With r2SCAN, we obtain for O at the Σ5 (210)[001] symmetric tilt grain boundary in fcc Al (interstitial, 1.12 solute atoms per nm²) a shortest oxygen-aluminum distance of 1.88 Å and a segregation-induced normal expansion of the grain boundary, relative to the undecorated boundary of 0.03 Å.
Calculations on a pair of substitutional manganese (replacing copper) and interstitial oxygen atoms in CuAl2 (copper dialuminide) [I4/mcm, tetragonal] (θ phase structure, 96-site supercell, 5.69 Å apart, sharing no host neighbours, O beside 4 Al) with r2SCAN yield a shortest oxygen-aluminum distance of 1.91 Å.